When one hydrogen atom introduced into the amorphous Ru37Ta37N26 structure (in one cell, at the highest saddle of the easiest endless path, with nearby atoms Ru 1.68, Ru 1.71, Ta 1.92 Å away) is calculated with r2SCAN (remark: a learned potential made the glass), the imaginary vibrational frequency of H in the fixed host (lowest of three modes) is 506 cm⁻¹, the vibrational frequency of H in the fixed host (middle of three modes) is 1482 cm⁻¹ and the vibrational frequency of H in the fixed host (highest of three modes) is 1899 cm⁻¹.